{"formula": "Al(hfac)(CH3) adsorbed on Rh(211)", "case": "hfac: hexafluoroacetylacetonate", "xc": "rev-vdW-DF2", "longest C-F bond length in the adsorbate [Å]": 1.37}